First-principles data

When the reaction O-H* + Hf(NO3)4 → O-Hf(NO3)3* + HNO3 at a full inhibitor layer of acetic acid (bound by AcOH + OH* → C2H3O2* + H2O; 3.4 per nm²), less one molecule per cell, on amorphous SiO2 surface bearing 4.1 OH groups per nm² (1.45 nm² cell, gas at 10 Pa) is calculated with transition-state theory on r²SCAN+rVV10 (remark: not checked against measurements; one patch of a glass that a learned potential made; the slab has a lower form; with estimated vibrations), the 250 °C desorption rate constant of the gaseous product, as log10(k/s⁻¹) is 12.5 and the log10 of the reaction probability per surface collision at 250 °C is -1.4.